Compound	Space group	Case	Method	Mean atomic volume [Å3/atom]
In4N2PAs	I-4	under biaxial strain of +1.5% in the (001) plane	hybrid DFT (HSE06)	20.6
PbSe2	I4/mcm	-	DFT (LDA)	25.9